1. TiN(001)/amorphous ZrO2/TiN(001) with an excess of 5.2 O atoms nm⁻², Zr atom (bonded to 6 O at 2.07 to 2.24 Å and 1 N at 2.71 Å; 2.7 Å into the amorphous ZrO2 from the electrode's outer plane) in a stack: LAK ΔSCF on r2SCAN geometries (remark: atoms' shifts narrowly missed their lab check; one small model of the interface; a final state screened by an electron from the metal, up to 1 eV under the poorly screened one; the oxide's binding energies are probably too high) Zr 3d binding-energy shift from gaseous ZrF4 (Fermi-level reference for the solid, vacuum-level reference for the gas) -8.83 eV
2. orthorhombic Hf0.5Zr0.5O2 between TiN(111) electrodes with 5.6 more O per nm², Zr atom (bonded to 6 O at 2.06 to 2.38 Å; 2.1 Å from the defect's centre; 2.8 Å into the orthorhombic Hf0.5Zr0.5O2 from the electrode's outer plane that the polarization points away from) at an O vacancy (3.8 Å into the orthorhombic Hf0.5Zr0.5O2 from the electrode's outer plane that the polarization points away from) in a stack: PBEsol ΔSCF on r2SCAN geometries (remark: atoms' shifts narrowly missed their lab check; one small model of the interface; the oxide has a head-to-head domain wall; a final state screened by an electron from the metal, up to 1 eV under the poorly screened one; the oxide's binding energies are probably too high) Zr 3d binding-energy shift from gaseous ZrF4 (Fermi-level reference for the solid, vacuum-level reference for the gas) -9.30 eV
3. orthorhombic Hf0.5Zr0.5O2 between W(001) electrodes with 6.0 more O per nm², Zr atom (bonded to 6 O at 2.02 to 2.16 Å; 3.4 Å from the defect's centre; 3.0 Å into the orthorhombic Hf0.5Zr0.5O2 from the electrode's outer plane that the polarization points towards) at Cl on O's site (1.5 Å into the orthorhombic Hf0.5Zr0.5O2 from the electrode's outer plane that the polarization points towards) in a stack: LAK ΔSCF on r2SCAN geometries (remark: atoms' shifts narrowly missed their lab check; one small model of the interface; the stack has a lower, rebuilt form; includes a wider rearrangement of the stack; a final state screened by an electron from the metal, up to 1 eV under the poorly screened one; the oxide's binding energies are probably too high) Zr 3d binding-energy shift from gaseous ZrF4 (Fermi-level reference for the solid, vacuum-level reference for the gas) -9.44 eV
4. amorphous ZrO2 sandwiched between two Pt(111) electrodes, Zr atom (bonded to 6 O at 2.00 to 2.27 Å; 3.9 Å into the amorphous ZrO2 from the electrode's outer plane) in a stack: LAK ΔSCF on r2SCAN geometries (remark: atoms' shifts narrowly missed their lab check; one small model of the interface; the oxide's binding energies are probably too high) Zr 3d binding-energy shift from gaseous ZrF4 (Fermi-level reference for the solid, vacuum-level reference for the gas) -9.51 eV
5. amorphous Al2O3 capped with amorphous ZrO2, mean line of the regular Zr atoms inside the amorphous ZrO2 in a stack: r2SCAN ΔSCF on HSE06 geometries (remark: one small model of the interface) Zr 3d binding-energy shift from gaseous ZrF4, with the solid referenced to the VBM of amorphous ZrO2 and the gas to the vacuum level -11.14 eV